formula & space group & case & functional & calculated energy gap [eV] & lab value \\
\hline
Cs$_2$AgSbCl$_6$ double perovskite & - & at 6 GPa & HSE06@PBE & 1.9 & - \\
AlBP$_2$ & R3m, no. 160 & -1% [11$\bar{2}$0] uniaxial strain & LDA & 0.2 & - \\
rock-salt BaSe & Fm$\bar{3}$m, no. 225 & - & HSE06@PBE & 2.7 & band gap = 3.42 eV (NaCl type, single crystal, 2 K, indirect, X conduction band to Γ valence band) \\
MgZnO2 & P4/mmm & - & LDA & 1.6 & Mg0.5Zn0.5O (alloy): band gap = 4.5 eV (film, metastable solid solution) \\